* reaction Ru(Me-amd)2(CO)2* → Ru(CH3NC(CH3)NCH2)(Me-amd)(CO)2* + H* on Ru(0001) precovered with 5.7 NH per nm², 1.59 nm² cell, Me-amd: N,N'-dimethylacetamidinate: harmonic transition-state theory on r2SCAN+rVV10//rev-vdW-DF2 (remark: the same calculation in rev-vdW-DF2 missed its lab check on clean surfaces' barriers; may be too fast, as any rise to the separated fragments isn't counted) base-10 logarithm of the forward reaction rate constant in s⁻¹ at 200 °C 9.5, base-10 logarithm of the forward reaction rate constant in s⁻¹ at 300 °C 10.1, base-10 logarithm of the forward reaction rate constant in s⁻¹ at 400 °C 10.6, log10 of the reactive sticking coefficient at 300 °C, neglecting site blocking by the layer 0.0